Simulation summary

According to HSE06+D3(BJ), Mg4As2O9 [No. 165] (biaxial ε∥ = -2.4%, (0001) plane) (remark: doubtful: it includes the strain energy of another functional's geometry) has an energy relative to the unstrained cell of -12.40 meV/atom.
According to SevenNet-0 (machine-learned potential), β-silicon nitride (sheared by +0.75% between the [11-20] and [1-100] axes) has an energy relative to the unstrained cell of 0.201 meV/atom and a shear stress of 0.810 GPa.
At the DFT (r2SCAN) level, TaHfGeO6 [No. 44] (at 10 gigapascals) shows a density of states within about 0.2 eV of the Fermi level of 0.093 states/eV per atom.
At the MACE-MPA-0 (machine-learned potential) level, Al2Ni2CoTi [No. 38] shows a formation energy of -0.5 eV per atom.
At the SevenNet-l3i5 (machine-learned potential) level, CuCo5Ru [No. 187] shows a volume of 12 Å³ per atom.
According to DFT (PBE), BiHfBaNaO6 [No. 216] has a density of 7.281 g/cm³.
At the MACE-MPA-0 (machine-learned potential) level, RuNb [No. 221] (with the lattice vectors of ZrRu) shows an elastic constant C11 of 99.44 GPa, an elastic constant C12 of 136.4 GPa and an elastic constant C44 of 19.68 GPa.
At the PBE+D3(BJ) level, PbSn9 [C2] (at 4 GPa) shows a density of states at the Fermi level of 0.410 states/eV per atom.